First-principles data

antipolar Pbca-HfO<sub>2</sub> with 6.25% of the host cations replaced by tin, cell and ions relaxed to zero stress, single Hf<sub>30</sub>Sn<sub>2</sub>O<sub>64</sub> SQS cell
functional: HSE06 on r2SCAN+rVV10 geometries
remark: not checked against measurements
calculated VBM–CBM gap (counting any defect levels): 5.65 eV